compound, symmetry, theory, result
orthorhombic RhScP, No. 62, r2SCAN, Sc 3d PDOS per atom integrated over occupied states 1.9; band center ε_3d − E_F of occupied Sc states -2.55 eV; Rh 4d PDOS per atom integrated over occupied states 8.4; band center ε_4d − E_F of occupied Rh states -3.19 eV; P 3p PDOS per atom integrated over occupied states 3.8; band center ε_3p − E_F of occupied P states -4.59 eV
cubic MoWVNb, No. 216, r2SCAN, Mo 4d PDOS per atom integrated over occupied states 5.3; band center ε_4d − E_F of occupied Mo states -2.25 eV
trigonal CeLiNaF6, No. 163, r2SCAN, Ce 5d PDOS per atom integrated over occupied states 1.2; centroid of the occupied Ce 5d PDOS (E_VBM = 0) -1.93 eV; Ce 4f PDOS per atom integrated over occupied states 0.8; centroid of the occupied Ce 4f PDOS (E_VBM = 0) -0.77 eV; F 2p PDOS per atom integrated over occupied states 5.5; centroid of the occupied F 2p PDOS (E_VBM = 0) -1.02 eV
tetragonal AuIrLaGe2, No. 129, r2SCAN, Au 5d PDOS per atom integrated over occupied states 9.6; band center ε_5d − E_F of occupied Au states -4.92 eV; Ge 4s PDOS per atom integrated over occupied states 1.4; band center ε_4s − E_F of occupied Ge states -9.01 eV; Ge 4p PDOS per atom integrated over occupied states 2.8; band center ε_4p − E_F of occupied Ge states -3.44 eV
Rb2PbUTe4, P2/m, r2SCAN+rVV10, Rb 4p PDOS per atom integrated over occupied states 6.0; centroid of the occupied Rb 4p PDOS (E_VBM = 0) -11.44 eV; Pb 6s PDOS per atom integrated over occupied states 2.0; centroid of the occupied Pb 6s PDOS (E_VBM = 0) -7.31 eV; Pb 6p PDOS per atom integrated over occupied states 1.8; U 6d PDOS per atom integrated over occupied states 2.4
tetragonal PdNbHf2, No. 123, r2SCAN, Hf 5d PDOS per atom integrated over occupied states 2.9; band center ε_5d − E_F of occupied Hf states -1.96 eV; Nb 4d PDOS per atom integrated over occupied states 4.4; band center ε_4d − E_F of occupied Nb states -1.50 eV; Pd 4d PDOS per atom integrated over occupied states 9.2; band center ε_4d − E_F of occupied Pd states -3.96 eV
rhombohedral SnIn3Cu8, No. 160, r2SCAN, Cu 3d PDOS per atom integrated over occupied states 9.8; band center ε_3d − E_F of occupied Cu states -3.20 eV; In 5s PDOS per atom integrated over occupied states 1.2; band center ε_5s − E_F of occupied In states -6.04 eV; In 5p PDOS per atom integrated over occupied states 2.4; band center ε_5p − E_F of occupied In states -4.26 eV
orthorhombic Zn5K2P4, No. 63, r2SCAN, K 3p PDOS per atom integrated over occupied states 6.0; centroid of the occupied K 3p PDOS (E_VBM = 0) -14.54 eV; Zn 3d PDOS per atom integrated over occupied states 10; centroid of the occupied Zn 3d PDOS (E_VBM = 0) -7.20 eV; P 3p PDOS per atom integrated over occupied states 4.7; centroid of the occupied P 3p PDOS (E_VBM = 0) -2.66 eV